Calculated properties

zircon-type HfSiO$_4$, defect pair of P replacing Si and Y replacing Hf (PSi–YHf), charge -1, spin 1/2, about C1 symmetry, nucleus: Y with 8 O at 2.22 to 2.41 Å, part of the defect, 3.79 Å from the atom with the most spin; r2SCAN on HSE06 geometries (remark: this charge is never the stable one; the isotropic part lacks core polarization); isotropic HFCC of ⁸⁹Y: -0.99 MHz; axial component b of the ⁸⁹Y hyperfine tensor (where A∥ = a + 2b): -0.10 MHz
elementary step Si$_3$H$_8$* → SiH$_3$SiH$_2$* + SiH$_3$* over the Si termination of CoSi$_2$(111) in the presence of preadsorbed cobalt (5.4 atoms/nm²), surface cell area 1.12 nm²; RPBE//rev-vdW-DF2 (remark: the program warned about an electronic state; the path may rise further; only an estimate, as no saddle converged); E$_{TS}$ − E(separately adsorbed products): 2.68 eV; saddle-point energy with respect to the gaseous reactant: -1.38 eV
reaction Ru(acac)3* → Ru(acac)2* + acac* on Ru(0001) precovered with 3.1 C$_2$H$_5$ per nm², 1.59 nm² cell, acac: acetylacetonate; harmonic transition-state theory on rev-vdW-DF2 (remark: this method missed its lab check on clean surfaces' barriers; a lower path may have been missed; only an estimate, as no saddle converged; may be too fast, as any rise to the separated fragments isn't counted); log10(k$_1$/s⁻¹), forward step, T = 200 °C: -1.8; log10(k$_1$/s⁻¹), forward step, T = 300 °C: 0.9; log10(k$_1$/s⁻¹), forward step, T = 400 °C: 2.8
c-BP, Au interstitial (Au$_{i}$); HSE06 (remark: a lower state may be missing; this method missed its lab check); highest stable charge state: 1 e; lowest stable charge state q: -1 e
Si(110), with one H on each top Si atom, etch step (*Si)Si(OH)3 + HF(g) → *SiH + SiF(OH)3(g) (HF breaking the last Si-Si back bond; once the site has reacted with 2 H2O), 1.25 nm² cell; HSE06-D3(BJ)//r2SCAN+rVV10 with a ωB97M-V cluster correction (remark: not checked against measurements); reactant adsorption energy (negative if bound): -0.46 eV
a-In–Ga–Zn–O with cation ratio In:Ga:Zn = 2:1:2, O atom (bonded to 1 In, 1 Ga and 1 Zn; 2.46 Å from the defect) at interstitial H (charge +1; as a hydroxyl; nearest metals Zn at 2.4 Å, In at 2.7 Å, In at 2.7 Å, In at 2.8 Å and Zn at 2.9 Å); HSE06 on r2SCAN geometries (remark: such values missed their lab check; a learned potential made the glass); ¹⁷O quadrupole coupling constant (C_Q): 4.70 MHz
trigonal Al$_3$Ni$_2$ (space group P-3m1), I bound to the Ni vacancy, 4 Ni and 5 Al around I, with one Al hop giving V_Al + Al_Ni; r2SCAN; lowest of the three local vibrational mode energies of I (host atoms fixed): 13 meV; ħω_2 of I in the frozen host (ω$_1$ ≤ ω$_2$ ≤ ω$_3$): 17 meV; highest of the three localised-mode energies of iodine (frozen host): 21 meV
indium zinc oxide (amorphous, 1 In per 3 Zn), O atom (bonded to 4 Zn; 3.78 Å from the defect) at an O vacancy with one H 4.1 Å away (charge -1; as H on metal; the missing O was bonded to 1 In and 3 Zn; the metals nearest to the vacant site are In at 1.4 Å, Zn at 1.8 Å, Zn at 2.1 Å, Zn at 2.7 Å and Zn at 3.3 Å); r2SCAN (remark: not checked against measurements; a learned potential made the glass; it may ionize in a larger cell; metals trap two of the electrons, and in HSE06 such forms are almost never as stable as charge +1; without the cell's charged background, about 0.2 eV higher per unit of positive charge; with the core hole its sign may differ); initial-state O 1s binding energy relative to the average for oxygen in the defect-free film: -0.45 eV; defect-induced initial-state shift in the O 1s binding energy of the same atom: -0.28 eV
gas-phase dissociative electron attachment e⁻ + SbMe2Ph → SbMePh⁻ + CH3; CCSD(T)//ωB97X-D3(BJ) (remark: not checked against measurements); thermochemical threshold at 0 K: 1.16 eV
(111) facet of MgO, hydroxylated to 13.1 bridging OH per nm², surface O atom (bonded to H and Mg, and to Si of the adsorbate; donating an H bond to O; 0.7 Å above the adsorbate-free surface's top heavy atom) beside intact adsorbed SiH2Cl2, at a coverage of 1.09/nm²; r2SCAN on r2SCAN+rVV10 geometries (remark: at best metastable, as a reacted form is lower; a bond of the surface opens); net Bader charge of the oxygen atom in the ground state: -1.55 e; Bader charge on O in the core-hole state, including the charge of the hole: -0.94 e
fluorite CaF$_2$, defect pair of a native F interstitial and a H interstitial (F$_{i}$–H$_{i}$), charge 0, C3v symmetry, local vibrational mode: the 3rd highest of 4; r2SCAN; harmonic frequency ω: 517 1/cm; harmonic frequency with the defect's H replaced by D: 511 1/cm
baddeleyite-type HfO$_2$, defect pair of Si replacing Hf and Si replacing Hf (SiHf–SiHf), lowest-energy structure taken separately for each charge; HSE06 (remark: not checked against measurements); relaxation volume in charge state 0: -2.9 Å3; biaxial strain coefficient of the formation energy, (001) plane, tensile strain positive, charge state q = 0: 169 meV/%; dE_f/dε (uniaxial stress ∥ [100], tensile ε > 0, q = 0): -27 meV/%
4H-SiC, defect pair of Cl replacing C and Ti replacing Si (ClC–TiSi), 4H polytype, charge -1, spin 1, on the quasi-cubic site of C and the quasi-cubic site of Si, about Cs symmetry, nucleus: C with 4 Si at 1.87 to 1.89 Å, 4.04 Å from the atom with the most spin, mean of 2 alike; HSE06; A$_{iso}$(¹³C): 7.63 MHz; ¹³C anisotropic hyperfine parameter b (A∥ = a + 2b): 0.45 MHz; local spin population from Voronoi analysis: 0.009 electrons; local s-channel spin population (PAW-sphere projection): 0.002 electrons; local p-channel spin population (PAW-sphere projection): 0.004 electrons
amorphous InGaZnO$_4$ surface at a coverage of 6.9 OH per nm², Hf atom (in C4H13HfN2O; bonded to O and 2 N, and to 2 O of the surface) of the adsorbed product of the step O-Hf(NMe2)3* + H2O → O-Hf(NMe2)2(OH)* + HNMe2 (earlier: Hf(NMe2)4 binds at O-H and loses NMe2 as HNMe2), at a coverage of 0.86/nm²; r2SCAN+rVV10 (remark: one small patch, and a learned potential made the glass; the surface is metastable, as it has a lower form; the product may have lower forms); Hf–O bond length: 2.04 Å; min. Hf-N bond distance: 2.05 Å; longest Hf-N bond distance: 2.26 Å; min. Hf-O bond length (to surface): 1.92 Å; maximum Hf–O bond distance to the substrate: 2.14 Å; height z (z = 0 at the top heavy atom of the adsorbate-free surface): 0.1 Å
gas-phase ligand exchange between Mo(CH$_3$)Cl$_4$ and Al(CH$_3$)$_3$ to form Mo(CH$_3$)$_2$Cl$_3$ and Al(CH$_3$)$_2$Cl; r2SCAN-D4//ωB97X-D3(BJ) (remark: not checked against measurements); enthalpy change of the reaction at 298 K: -81.1 kJ/mol
a-In–Ga–Zn–O with cation ratio In:Ga:Zn = 1:3:6, Zn atom (bonded to 4 O; 2.59 Å from the defect) at interstitial H (charge +1; as a hydroxyl; nearest metals Ga at 2.4 Å, Ga at 2.5 Å, Zn at 2.6 Å, Zn at 2.7 Å and Ga at 2.9 Å); r2SCAN (remark: not checked against measurements; a learned potential made the glass; without the cell's charged background, about 0.2 eV higher per unit of positive charge; with the core hole its sign may differ); initial-state Zn 1s binding energy relative to the average for zinc in the defect-free film: 0.04 eV; defect-induced initial-state shift in the Zn 1s binding energy of the same atom: 0.31 eV
near-interfacial O_i defect in an a-SiO$_2$/a-InGaZnO$_4$ stack, a-InGaZnO$_4$, 4.7 Å from interface 1, neighbours 1 Ga + 1 In + 1 O at q = +2, 2 Ga + 2 In at q = -2; HSE06 (remark: one site in one model); total spin magnetisation in charge state -1: 1 Bohr magnetons; O–Ga bond length, the shortest bond of the O atom, in charge state -1: 1.892 Å; partial charge of the oxygen atom from intrinsic atomic orbitals, charge state -1: -0.78 e; maximum Hirshfeld spin moment on a single atom (O), charge state -1: 0.73 Bohr magnetons
monoclinic β-Ga$_2$O$_3$ (C2/m) with 8.33% of the Ga atoms replaced by Re (3.2×10²¹ cm⁻³), neutral dopant in a periodic supercell, site coordinated by 6 O, undoped r2SCAN lattice parameters, without SOC; LAK on r2SCAN geometries (remark: not checked against measurements; dopant states pin the Fermi level, so the carrier count is an estimate); average energy of the lowest minority-spin Re d-like level in the conduction band referenced to the VBM: 3.97 eV; onset of the lowest minority-spin Re d-derived states in the conduction band above the VBM: 3.61 eV; E$_{top}$(lowest minority-spin Re d, CB) − E$_{VBM}$: 4.08 eV; fractional occupation of the lowest minority-spin Re d level in the CB: 90 %; Re character of the lowest minority spin Re d-derived conduction-band level: 81 %
HF$_2$⁻ attack on a Si(OSiH$_3$)(OH)$_2$-OSiH$_3$ cluster representing SiO$_2$ with Si–O bond rupture in aqueous medium, etchant 1 mol dm⁻³, 1 additional explicit solvent water, associative mechanism; ωB97M-V/SMD//B3LYP-D4 (remark: this method missed its lab check; with so few waters the separated reactants lie too high, so the etchant seems too reactive); ΔG of the reactant complex vs. separated reactants (25 °C): 8.8 kJ/mol; G$_{rel}$ of the 1st TS (forming Si–F bond, 25 °C, zero at separated reactants): 38.2 kJ/mol; Gibbs free energy change for forming the intermediate adduct from the separated reactants at 25 °C: 26.1 kJ/mol; Gibbs free energy ΔG at 25 °C of the second transition state, in which the Si–O bond breaks and H is transferred, referenced to infinitely separated reactants: 35.8 kJ/mol; relative free energy of the product complex (PC) at 25 °C, with the sum of the isolated reactants set to zero: 11.4 kJ/mol
MoBr$_4$ + CH$_4$ → MoH(CH$_3$)Br$_4$ (gas phase, oxidative addition); PW6B95-D3(BJ) on a saddle from the learned potential OrbMol-v2 (remark: not checked against measurements; DFT didn't confirm this saddle); E(TS) − E(separated reactants), triplet path: 328.2 kJ/mol
ordered Hf$_{0.5}$Zr$_{0.5}$O$_2$ (space group Pc), defect pair of C replacing O and Sc replacing Hf (CO–ScHf), polar orthorhombic phase, Hf and Zr in alternate (001) planes, charge 0, spin 1/2, on the O site with 2 Hf and 1 Zr at a mean 2.11 Å, about C1 symmetry, nucleus: O with 1 C at 1.39 Å, 1 Sc at 2.05 Å and 1 Zr at 2.12 Å, 1.39 Å from the atom with the most spin; r2SCAN on HSE06 geometries (remark: this charge is never the stable one; in a test radical the isotropic part was over 25% off the all-electron value); isotropic hyperfine parameter a for ¹⁷O: -27.8 MHz; axial component of the ¹⁷O hyperfine tensor, (A∥ − A$_{iso}$)/2: -24.0 MHz
bare (100) face of Al, one impact of a neutral 25 eV Ar atom, at normal incidence, aiming point 0.1 Å from the highest Al atom, line of incidence 0.10 Å from surface Al and 1.90 Å from Al at a depth of 2.1 Å, substrate at 0 K, when the force on the projectile peaks; r2SCAN molecular dynamics (remark: one trajectory, not a mean); F$_{projectile}$: 40.3 eV/Å; instantaneous distance of the projectile from the nearest aluminum atom: 1.51 Å; depth of the incident particle beneath the highest host atom (negative when above): -1.30 Å; kinetic energy carried by the projectile: 8.73 eV
Ni(tmeda)Cl$_2$* + Al(CH$_3$)$_2$Cl* → Ni(tmeda)Cl* + Al(CH$_3$)$_2$Cl$_2$* on Al-terminated NiAl(100), tmeda: tetramethylethylenediamine; harmonic transition-state theory on RPBE//rev-vdW-DF2 (remark: the barrier may be far too high, as the path may not begin at the reactant's lowest pose); lg(k$_f$/s⁻¹) at 200 °C, site-normalised, unit coverages: 0.3; lg(k$_f$/s⁻¹) at 300 °C, site-normalised, unit coverages: 2.6; lg(k$_f$/s⁻¹) at 400 °C, site-normalised, unit coverages: 4.3; log10 of the reverse rate constant in s⁻¹ at 300 °C, per site at unit coverages: 1.2
aqueous cleavage of the Si-O bond of Si(OH)3-OC(O)CH3 (a cluster model of deposited SiO2) by acid hydrolysis with H3O⁺, 3 additional explicit H₂O, etchant at 1 mol L⁻¹, associative reaction path; LC-ωPBE-D3(BJ)/SMD//B3LYP-D4 (remark: this method missed its lab check; the change with temperature is unreliable; probably too high, as the hydronium must stay beside the bond); log10 of the Eyring rate constant per bond (s⁻¹) at 80 °C and 1 M etchant: 1.4; log10 of the Eyring rate constant per bond (s⁻¹) at 160 °C and 1 M etchant: 1.5
a-In–Ga–Zn–O with cation ratio In:Ga:Zn = 1:2:1, Ga atom (bonded to 4 O at 1.80 to 1.92 Å) (the higher in coupling of 2 such), defect-free, melt-quenched sample 5; HSE06 on r2SCAN geometries (remark: such values missed their lab check; a learned potential made the glass); NQCC C_Q for Ga-71: 23.1 MHz
Pca2_1 ZrO$_2$ with 12.5 cat.% Al clustered on adjacent cation sites and compensating V_O on 3.12% of O sites, zero stress, Zr$_{28}$Al$_4$O$_{62}$ supercell, single domain, axis 1 ∥ long axis, axis 3 ∥ P (fluorite reference); LDA (remark: not checked against measurements); stiffness coefficient C44: 71 GPa; stiffness coefficient C55: 52 GPa; stiffness coefficient C66: 96 GPa
diffusion of the pair of substitutional Sb and a vacancy on Si sites along the Σ5 (310)[001] symmetric tilt grain boundary in fluorite NiSi2; PBEsol (remark: not checked against measurements; a lower path may exist); migration barrier E$_m$, [001] direction: 1.68 eV; migration barrier E$_m$, [1-30] direction: 1.78 eV; excess migration barrier over bulk for the easiest direction: 0.25 eV; migration barrier in the easiest direction minus the bulk's, plus the segregation energy: -0.43 eV
cubic Y$_2$O$_3$, defect pair of Ca replacing Y and F replacing O (CaY–FO), lowest-energy structure taken separately for each charge; r2SCAN (remark: not checked against measurements); relaxation volume in charge state 0: 2.3 Å3; lower bound over defect orientations of the formation energy change per unit tensile biaxial strain in the (001) plane, defect charge 0: -29 meV/%; maximum dE_f/dε over defect orientations for biaxial tensile strain in the (001) plane, charge state 0: -14 meV/%; strain derivative of the defect formation energy for uniaxial stress along [110] (tensile strain positive), charge state 0, minimum over defect orientations: -13 meV/%; dE_f/dε for uniaxial stress ∥ [110] (ε > 0 in tension, q = 0, max. over orientations): -3 meV/%
indium zinc oxide (amorphous, 1 In per 2 Zn), O atom (bonded to 1 In and 3 Zn; 3.33 Å from the defect) at an O vacancy (charge +2; the missing O was bonded to 2 In and 2 Zn; nearest metals Zn at 2.2 Å, In at 2.5 Å, Zn at 2.6 Å, In at 2.6 Å and Zn at 3.3 Å); r2SCAN (remark: such values missed their lab check; a learned potential made the glass); ¹⁷O quadrupole coupling constant (C_Q): -2.08 MHz; EFG tensor asymmetry: 0.87
cubic ordered Ga$_{0.875}$Al$_{0.125}$As (space group F-43m), Ti replacing Ga (TiGa), ordered alloy, 24g Wyckoff site, 4-fold As coordination, average bond length 2.46 Å; r2SCAN with HSE06 band edges (remark: this method missed its lab check on levels); zero-phonon line (ZPL) for electron capture at q = +1: 0.89 eV
ZnEt2 adsorbed on GaN(0001), with three Cl for every four top Ga atoms, adsorbed without dissociation, 0.95/nm²; r2SCAN+rVV10 (remark: the slab has an unscreened polarization field); net Bader charge of the adsorbate: 0.01 e; adsorption-induced vacuum level shift: 0.02 eV
gallium zinc oxide (amorphous, 1 Ga per 5 Zn), Zn atom (bonded to 4 O; 3.82 Å from the defect) at an O vacancy holding one H (charge +1; as H on metal; the missing O was bonded to 1 Ga and 2 Zn; nearest metals Ga at 1.7 Å, Zn at 1.9 Å, Zn at 2.1 Å, Ga at 3.2 Å and Zn at 3.2 Å); r2SCAN (remark: not checked against measurements; a learned potential made the glass; without the cell's charged background, about 0.2 eV higher per unit of positive charge; with the core hole its sign may differ); initial-state Zn 1s binding energy relative to the average for zinc in the defect-free film: -0.27 eV; defect-induced initial-state shift in the Zn 1s binding energy of the same atom: 0.06 eV